CoCu [P4/nmm, #129] was studied in EAM (force field), where its elastic stiffness coefficient c44 equals 85.75 GPa, its ν_VRH equals 0.316, its speed of sound (longitudinal, polycrystalline) equals 4.898 km/s, its shear sound speed (polycrystalline) equals 2.542 km/s and its Debye temperature from elastic constants equals 375.1 K.

Sr3AsCl3 [Pm-3m, #221] was studied in DFT-PBEsol, where its elastic stiffness coefficient c44 equals 15.35 GPa, its ν_VRH equals 0.237, its speed of sound (longitudinal, polycrystalline) equals 4.380 km/s, its shear sound speed (polycrystalline) equals 2.570 km/s and its Debye temperature from elastic constants equals 269.7 K.

Within DFT-PBEsol, L21 YCu2In is found to have an elastic stiffness coefficient c44 of 50.62 GPa, a ν_VRH of 0.308, a speed of sound (longitudinal, polycrystalline) of 4.446 km/s, a shear sound speed (polycrystalline) of 2.339 km/s and a Debye temperature from elastic constants of 300.1 K.

Within PET-OMat-S (machine-learned potential), RhNiAl2 [P4/mmm, #123] is found to have an elastic stiffness coefficient c44 of 111.0 GPa, a ν_VRH of 0.313, a speed of sound (longitudinal, polycrystalline) of 6.223 km/s, a shear sound speed (polycrystalline) of 3.245 km/s and a Debye temperature from elastic constants of 461.9 K.

Within SevenNet-l3i5 (machine-learned potential), BeCu3O4 [P3m1, #156] is found to have an elastic stiffness coefficient c44 of 12.76 GPa.

Sc3AlN4 [R-3m, #166] was studied in DFT-PBEsol, where its elastic stiffness coefficient c44 equals 149.5 GPa, its ν_VRH equals 0.212, its speed of sound (longitudinal, polycrystalline) equals 9.989 km/s, its shear sound speed (polycrystalline) equals 6.037 km/s and its Debye temperature from elastic constants equals 909.1 K.

Within PET-OMat-S (machine-learned potential), Fe5Co3Ni2 [P4/mmm, #123] is found to have an elastic stiffness coefficient c44 of 114.2 GPa, a ν_VRH of 0.326, a speed of sound (longitudinal, polycrystalline) of 5.433 km/s, a shear sound speed (polycrystalline) of 2.761 km/s and a Debye temperature from elastic constants of 408.8 K.

InGa2PBi2 [I-4m2, #119] was studied in PET-MAD-S 1.6 (machine-learned potential), where its elastic stiffness coefficient c44 equals 30.14 GPa.

Within MACE-MPA-0 (machine-learned potential), HgZn3O4 [P3m1, #156] is found to have an elastic stiffness coefficient c44 of 10.10 GPa, a ν_VRH of 0.406, a speed of sound (longitudinal, polycrystalline) of 4.424 km/s, a shear sound speed (polycrystalline) of 1.756 km/s and a Debye temperature from elastic constants of 247.5 K.

Within DFT (LDA), rock-salt ZrN is found to have an elastic stiffness coefficient c44 of 125.5 GPa, a ν_VRH of 0.251, a speed of sound (longitudinal, polycrystalline) of 8.188 km/s, a shear sound speed (polycrystalline) of 4.724 km/s and a Debye temperature from elastic constants of 688.9 K. In experiments on it, the C44 is 138 GPa (rock salt), the Poisson's ratio is 0.25 and the Debye temperature is 515 K (B1, calorimetric, computed per mole of metal atoms only, low-temperature specific heat).

delta-WN [P-6m2, #187] was studied in PET-OMAD-S (machine-learned potential), where its elastic stiffness coefficient c44 equals 79.25 GPa, its ν_VRH equals 0.351, its speed of sound (longitudinal, polycrystalline) equals 5.654 km/s, its shear sound speed (polycrystalline) equals 2.707 km/s and its Debye temperature from elastic constants equals 419.1 K.

Within BLYP, Cd2SeTe [P3m1] is found to have an elastic stiffness coefficient c44 of 11.17 GPa, a ν_VRH of 0.341, a speed of sound (longitudinal, polycrystalline) of 3.199 km/s, a shear sound speed (polycrystalline) of 1.571 km/s and a Debye temperature from elastic constants of 160.4 K.

Al3PAs2 [I-4m2] was studied in PET-OMat-S (machine-learned potential), where its elastic stiffness coefficient c44 equals 53.77 GPa, its ν_VRH equals 0.256, its calculated Vickers hardness (empirical relation) equals 6.323 GPa, its speed of sound (longitudinal, polycrystalline) equals 6.316 km/s, its shear sound speed (polycrystalline) equals 3.615 km/s and its Debye temperature from elastic constants equals 422.9 K.

Pt was studied in DFT-PBE, where its elastic stiffness coefficient c44 equals 61.47 GPa, its ν_VRH equals 0.400, its speed of sound (longitudinal, polycrystalline) equals 3.933 km/s, its shear sound speed (polycrystalline) equals 1.604 km/s and its Debye temperature from elastic constants equals 216.3 K. Experiment gives Pt (Fm-3m) a C44 of 76.5 GPa (single crystal, 300 K), a Poisson's ratio of 0.39 (fcc, 293 K), a longitudinal speed of sound of 3.96 km/s (polycrystal, 293 K), a transverse speed of sound of 1730 m/s (293 K) and a Debye temperature of 225 K.

NaAgClBr [R3m, #160] was studied in PET-OMat-S (machine-learned potential), where its elastic stiffness coefficient c44 equals 5.38 GPa.

Within PET-MAD-S 1.6 (machine-learned potential), Cs2LiAsBr6 [P4/mmm] is found to have an elastic stiffness coefficient c44 of 10.36 GPa.

Within SevenNet-0 (machine-learned potential), GeSi4C4Sn [R3m, #160] is found to have an elastic stiffness coefficient c44 of 54.67 GPa.

Al5Ga2N7 [R3m, #160] was studied in PET-OMat-S (machine-learned potential), where its elastic stiffness coefficient c44 equals 102.6 GPa, its ν_VRH equals 0.235, its calculated Vickers hardness (empirical relation) equals 17.88 GPa, its speed of sound (longitudinal, polycrystalline) equals 9.215 km/s, its shear sound speed (polycrystalline) equals 5.421 km/s and its Debye temperature from elastic constants equals 805.2 K.

WSi2 [P6422, #181] (at the lattice parameters of TaSi2) was studied in DFT-PBE, where its elastic stiffness coefficient c44 equals 114.2 GPa.

FeCo3 [Pm-3m] was studied in r²SCAN+rVV10, where its elastic stiffness coefficient c44 equals 141.4 GPa, its maximum site-projected spin moment equals 2.903 μ_B, its ν_VRH equals 0.345, its speed of sound (longitudinal, polycrystalline) equals 5.864 km/s, its shear sound speed (polycrystalline) equals 2.850 km/s and its Debye temperature from elastic constants equals 429.4 K.

Within PET-MAD-S 1.6+D3(BJ) (machine-learned potential), Mg5S3Se2 [R3m, #160] is found to have an elastic stiffness coefficient c44 of 15.62 GPa.

Ba3ZrOsO7 [I4mm, #107] was studied in SevenNet-0 (machine-learned potential), where its elastic stiffness coefficient c44 equals 37.43 GPa, its ν_VRH equals 0.308, its speed of sound (longitudinal, polycrystalline) equals 4.953 km/s, its shear sound speed (polycrystalline) equals 2.607 km/s and its Debye temperature from elastic constants equals 345.2 K.

AuVO2 [R-3m] was studied in PET-OMAD-S (machine-learned potential), where its elastic stiffness coefficient c44 equals 0.73 GPa and its ν_VRH equals 0.319.

Within PET-OMat-S (machine-learned potential), Ti2VWMn4 [R-3m] is found to have an elastic stiffness coefficient c44 of 119.5 GPa, a ν_VRH of 0.303, a speed of sound (longitudinal, polycrystalline) of 6.141 km/s, a shear sound speed (polycrystalline) of 3.264 km/s and a Debye temperature from elastic constants of 463.1 K.